Computed values

Crystal & System & Theory & Remark & ¹⁷O quadrupole coupling C_Q (eQV_zz/h) [MHz] \\
\hline
amorphous indium zinc oxide with an atomic In:Zn ratio of 5:1 & O atom (bonded to 3 In and 1 Zn; 3.88 Å from the defect) at an O vacancy holding two H (charge 0; as two H on metals; the missing O was bonded to 2 In and 1 Zn; nearest metals Zn at 1.9 Å, In at 2.2 Å, In at 2.4 Å, Zn at 3.2 Å and In at 3.4 Å) & HSE06 on r²SCAN geometries & such values missed their lab check; a learned potential made the glass; the structure isn't a minimum in HSE06 & 1.72 \\
amorphous indium gallium oxide with an atomic In:Ga ratio of 1:2 & O atom (bonded to 1 In and 2 Ga; 3.09 Å from the defect) at an O vacancy (charge +2; the missing O was bonded to 1 In and 2 Ga; nearest metals Ga at 2.1 Å, In at 2.1 Å, Ga at 2.2 Å, Ga at 2.6 Å and Ga at 3.4 Å) & HSE06 on r²SCAN geometries & such values missed their lab check; a learned potential made the glass & 5.14 \\